DFT-PBE predicts that N₃W₂ (I4/mmm, No. 139) has a net magnetization of 0.00 Bohr magnetons per atom.
r2SCAN+U gives PbMoF6 (R-3) (remark: the magnetic order is undecided) a net magnetization of 0.25 Bohr magnetons per atom.
DFT-HSE06 gives AuCsF₂O (P2₁/m, No. 11) a net magnetization of 0.00 Bohr magnetons per atom.
DFT-r2SCAN predicts that CaCuF₇Hg (R3̄, No. 148) has an E_form of -2.31 eV atom⁻¹.
HSEsol predicts that B3 AlAs has a net magnetization of 0.00 Bohr magnetons per atom.
r2SCAN+rVV10 predicts that CaP₂Si (Fdd2, No. 43) has a mean atomic volume of 21.6 Å3/atom.
DFT-r2SCAN predicts that ordered SrZr₀.₅Ti₀.₅O₃ (P2₁/c, No. 14) has a net magnetization of 0.00 Bohr magnetons per atom.
DFT-r2SCAN gives Tl3GeTe3 (R-3) an E_form of -0.31 eV atom⁻¹.